{"formula": "orthorhombic PbSCNCl", "sg": "Pnma, orthorhombic", "xc": "r²SCAN", "remark": "without LO-TO splitting", "top optical phonon [cm⁻¹]": 2119}
{"formula": "CsCl-type TlCa", "sg": "Pm-3m, cubic", "xc": "r2SCAN, from the optical spectrum", "plasma energy of the free electrons [eV]": 6.68}
{"formula": "B2 TcV", "xc": "r²SCAN", "resistivity at 300 K [μΩ cm]": 6.0}
{"formula": "strontiofluorite (strontium fluoride)", "xc": "HSE06", "calculated least direct gap [eV]": 9.06, "density [g/cm³]": 4.25, "energy above competing phases [meV/atom]": -933, "experiment": "density 4.24 g/cm³ (293 K)"}
{"formula": "half-Heusler CuMgSb", "sg": "F-43m, cubic", "xc": "r2SCAN+rVV10", "density [g/cm³]": 5.95, "energy above competing phases [meV/atom]": -55, "cohesive energy [eV/atom]": 3.24, "states at Fermi level [per eV per atom]": 0.11}
{"formula": "PbNbSe2", "sg": "P-6m2", "xc": "r2SCAN, from the optical spectrum", "plasma energy of the free electrons [eV]": 4.20}
{"formula": "orthorhombic barium tellurite", "sg": "Pna21, orthorhombic", "xc": "DD-r2SCANH with spin-orbit coupling", "excess of the least direct gap over the band gap by DD-r2SCANH [eV]": 0.00}
{"formula": "NiAs-type scandium monotelluride", "xc": "r²SCAN", "plasma energy in r2SCAN [eV]": 3.13, "resistivity at 300 K of a square wire 8 nm wide in r2SCAN [μΩ cm]": 38.4, "phonon-limited resistivity at 77 K by Ziman's formula in r2SCAN [μΩ cm]": 7.24, "rise of the phonon-limited resistivity with temperature at 300 K in r2SCAN [% per K]": 0.36, "Drude lifetime of the electrons at 300 K in r2SCAN [fs]": 11.4, "ratio of the highest to the lowest resistivity by direction": 2.17}
{"formula": "rhombohedral Pd2Ca3", "sg": "R-3, rhombohedral", "xc": "r²SCAN", "energy of formation [eV per atom]": -0.62}
{"formula": "Hf2N2Se", "sg": "P63/mmc", "case": "temperature: 300", "xc": "r2SCAN+rVV10", "share of the heat-carrying phonons' scattering that is by four-phonon collisions at 300 K by the Boltzmann equation in r2SCAN [%]": 5, "free path beyond which half of the heat is carried at 300 K by the Boltzmann equation in r2SCAN [nm]": 41.7}
{"formula": "tetragonal AcLa3Te2", "sg": "I4mm, tetragonal", "xc": "PBEsol with the coupling to phonons", "Sommerfeld coefficient γ [mJ/(mol K²)]": 26.27}
{"formula": "Al", "sg": "Im-3m", "xc": "r²SCAN", "energy of formation [eV per atom]": 0.11}